| Compound | Space group | System | Functional | Mean initial-state estimate of the Pd 3d5/2 binding energy [eV] | Range of the initial-state estimates of Pd 3d5/2 over the sites [eV] |
|---|---|---|---|---|---|
| LaPd2B2C | I4/mmm | element: Pd | r²SCAN, initial state alone | 336.40 | 0.00 |